Computed values

[r2SCAN+rVV10] TiSi2 (010) (Cmcm) covered by CuAu3 (100) (Pm-3m): W_sep = 3.15 J/m², shortest film–substrate distance = 2.35 Å, work function difference (CuAu3 minus TiSi2) = 0.688 eV
[r2SCAN+rVV10] ZrMo2 (100) (Fd-3m) covered by YZn (100) (Pm-3m): W_sep = 3.87 J/m², shortest film–substrate distance = 2.54 Å, work function difference (YZn minus ZrMo2) = 0.657 eV
[r2SCAN+rVV10] MnF2 (100) (P4_2/mnm) covered by MoSi2 (001) (I4/mmm) (remark: this method failed a lab check: work of separation): W_sep = 1.10 J/m²
[r2SCAN+rVV10] CoSn (20-21) (P6/mmm) covered by In (110) (I4/mmm), fit 4: W_sep = 1.82 J/m², shortest film–substrate distance = 2.53 Å, work function difference (In minus CoSn) = -0.663 eV
[r2SCAN+rVV10] MoSe2 (0001) (P6_3/mmc) covered by Mg2NF (001) (I4_1/amd): W_sep = 0.486 J/m², shortest film–substrate distance = 2.82 Å, interface dipole potential step ΔV = -0.398 eV
[r2SCAN+rVV10] Ca (111) (Fm-3m) covered by Tm (0001) (P6_3/mmc): W_sep = 1.64 J/m², shortest film–substrate distance = 3.37 Å, work function difference (Tm minus Ca) = 0.411 eV
[r2SCAN+rVV10] V2C (110) (Pbcn) covered by Fe (110) (Im-3m): W_sep = 4.72 J/m², shortest film–substrate distance = 2.12 Å, work function difference (Fe minus V2C) = 0.957 eV
[r2SCAN+rVV10] Si3Ge (110) (P-4m2) [diamond structure (100)] covered by PbI2 (0001) (P6_3mc) [4H polytype]: W_sep = 0.282 J/m², shortest film–substrate distance = 2.64 Å, interface dipole potential step ΔV = -0.0647 eV
[r2SCAN+rVV10] I4/mcm CoSn2(110) on Im-3m Mo(110): W_sep = 3.16 J/m², shortest film–substrate distance = 2.59 Å, work function difference (CoSn2 minus Mo) = -0.236 eV
[r2SCAN+rVV10] P63/mmc MoSe2(0001) on Pm-3m BaSnO3(100): W_sep = 0.542 J/m², shortest film–substrate distance = 2.96 Å, interface dipole potential step ΔV = -0.469 eV
[r2SCAN+rVV10] PbTi3O7 (001) (P2_1/m) covered by Cu (111) (Fm-3m) (remark: this method failed a lab check: work of separation): W_sep = 1.01 J/m²
[r2SCAN+rVV10] YScO3 (100) (Pnma) covered by MgSc2S4 (110) (Fd-3m): W_sep = 1.11 J/m², shortest film–substrate distance = 1.92 Å, interface dipole potential step ΔV = 1.16 eV
[r2SCAN+rVV10] BN (110) (F-43m) covered by Al (100) (Fm-3m) (remark: this method failed a lab check: work of separation): W_sep = 1.27 J/m²
[r2SCAN+rVV10] Ag (111) bonded to Ti-terminated CaTiO3 (010) (remark: this method failed a lab check: a work of adhesion's change between two substrates): W_sep = 0.850 J/m², interfacial work of adhesion (bounded above by 2γ of the metal) = 0.853 J/m², equilibrium wetting angle θ_eq = 108 degrees
[r2SCAN+rVV10] PrMg (110) (Pm-3m) covered by LaMg (110) (Pm-3m): W_sep = 1.99 J/m², shortest film–substrate distance = 3.39 Å, work function difference (LaMg minus PrMg) = -0.112 eV
[r2SCAN+rVV10] Y2BiO2 (103) (I4/mmm) covered by Ag (111) (Fm-3m): W_sep = 1.25 J/m², shortest film–substrate distance = 2.44 Å, work function difference (Ag minus Y2BiO2) = 0.703 eV
[r2SCAN+rVV10] SnWO4 (010) (Pnna) covered by PdCoO2 (0001) (R-3m) (remark: this method failed a lab check: work of separation): W_sep = 1.74 J/m²
[r2SCAN+rVV10] BaTiO3 (110) (P4mm) covered by La2TiO5 (001) (Pnma): W_sep = 1.63 J/m², shortest film–substrate distance = 1.91 Å, interface dipole potential step ΔV = -1.37 eV
[r2SCAN+rVV10] RuAl (110) bonded to tetragonal zirconia-structured ZrO2 (001) (remark: this method failed a lab check: a work of adhesion's change between two substrates): W_sep = 1.58 J/m², interfacial work of adhesion (bounded above by 2γ of the metal) = 1.58 J/m², equilibrium wetting angle θ_eq = 115 degrees
[r2SCAN+rVV10] CuInSe2 (101) (I-42d) covered by Li2O (111) (Fm-3m): W_sep = 0.367 J/m², shortest film–substrate distance = 1.90 Å, interface dipole potential step ΔV = -1.93 eV
[r2SCAN+rVV10] WC (10-10) (P-6m2) covered by TaN (100) (Fm-3m): W_sep = 4.62 J/m², shortest film–substrate distance = 2.01 Å, work function difference (TaN minus WC) = -2.62 eV
[r2SCAN+rVV10] Fm-3m MgO(100) on Pbcn Rh2S3(001), fit 2: W_sep = 0.424 J/m², shortest film–substrate distance = 2.55 Å, interface dipole potential step ΔV = -0.665 eV
[r2SCAN+rVV10] P-4m2 InGaSb2(100) [zincblende (110)] on P3121 Se(10-10): W_sep = 0.439 J/m², shortest film–substrate distance = 2.37 Å, interface dipole potential step ΔV = -0.598 eV
[r2SCAN+rVV10] BaSiO3 (001) (P2_12_12_1) covered by Mg2PN3 (100) (Cmc2_1): W_sep = 1.17 J/m², shortest film–substrate distance = 1.98 Å, interface dipole potential step ΔV = 0.267 eV